DFT results

Crystal & Symmetry & System & Method & Result \\
\hline
Han purple (BaCuO$_6$Si$_2$) & I4/mmm & neutral interstitial H atom ($\mathrm{H_{i}}$), 40 atoms per supercell & r2SCAN & net spin magnetisation per cell 5 Bohr magnetons; largest on-site spin moment 0.881 Bohr magnetons \\
triclinic Cl$_2$Li & P-1 & - & evGW0@r²SCAN & calculated maximum bandgap in the neighbourhood of the Fermi energy 6.372 eV; calculated highest occupied to lowest unoccupied eigenvalue gap 6.372 eV \\